Be segregated at the Σ5 (310)[001] symmetric tilt grain boundary in bcc Mo, 1 solute atom per 0.78 nm² by DFT (PBEsol) (remark: only its sign in r2SCAN was checked against measurements) -> ΔW_sep per solute atom (Rice-Wang), solute at the most stable site of either fracture surface, negative for embrittlement -0.33 eV